First-principles data

Q: What does r2SCAN+rVV10, against HSE06's band edges give for an interstitial hydrogen atom in tetragonal HgBeTe2 (space group I-42d)?
A: The donor ionization energy is 0.96 eV, the energy of the defect's acceptor level (E_VBM = 0) is 0.94 eV, the ionization energy of the deepest defect level, measured from the nearer band edge is 0.94 eV and the formation energy of interstitial H⁺ with the Fermi level at the valence band maximum is 1.12 eV.

Q: What does r2SCAN, against HSE06's band edges give for an interstitial hydrogen atom in monoclinic La4TiO4Se4 (space group C2/m)?
A: The donor ionization energy is 0.23 eV, the ionization energy of the deepest defect level, measured from the nearer band edge is 0.23 eV, the energy of the defect's acceptor level (E_VBM = 0) is 1.25 eV and the formation energy of interstitial H⁺ with the Fermi level at the valence band maximum is -0.02 eV.

Q: What does r2SCAN, against HSE06's band edges give for an interstitial cobalt atom in tetragonal BeAl2SiN4 (space group I-4)?
A: The donor ionization energy is 1.20 eV, the energy of the defect's acceptor level (E_VBM = 0) is 3.98 eV and the ionization energy of the deepest defect level, measured from the nearer band edge is 1.39 eV.

Task: estimate the r2SCAN, against HSE06's band edges result for interstitial H in B3AsP2 (space group Cc).
Answer: donor ionization energy 1.06 eV, ionization energy of the deepest defect level, measured from the nearer band edge 0.83 eV, energy of the defect's acceptor level (E_VBM = 0) 1.49 eV and formation energy of interstitial H⁺ with the Fermi level at the valence band maximum 2.25 eV

Task: estimate the r2SCAN, against HSE06's band edges result for a potassium-for-barium substitution in monoclinic Ba3PtZrSe2S4 (space group P21/c).
Answer: donor ionization energy 2.01 eV, ionization energy of the deepest defect level, measured from the nearer band edge 0.47 eV, energy of the defect's acceptor level (E_VBM = 0) 0.47 eV, defect capture barrier Eb (classical) 1.17 eV and acceptor-related emission peak energy 1.53 eV

Task: estimate the r2SCAN+rVV10, against HSE06's band edges result for a zinc-for-gallium substitution in defect chalcopyrite mercury thiogallate.
Answer: donor ionization energy 1.96 eV, depth of the impurity acceptor level above the top of the valence band 0.74 eV and ionization energy of the deepest defect level, measured from the nearer band edge 0.74 eV

Task: estimate the r2SCAN, against HSE06's band edges result for an interstitial hydrogen atom in wurtzite-derived BeCN2.
Answer: donor ionization energy 3.14 eV, energy of the defect's acceptor level (E_VBM = 0) 3.77 eV, ionization energy of the deepest defect level, measured from the nearer band edge 3.14 eV and E_f(H_i⁺) at the VBM referenced to H2(g) 0.62 eV

Q: What does r2SCAN, against HSE06's band edges give for an interstitial hydrogen atom in tetragonal ZnBeTe2 (space group I-42d)?
A: The donor ionization energy is 1.83 eV, the energy of the defect's acceptor level (E_VBM = 0) is 0.97 eV, the ionization energy of the deepest defect level, measured from the nearer band edge is 0.97 eV and the formation energy of interstitial H⁺ with the Fermi level at the valence band maximum is 1.31 eV.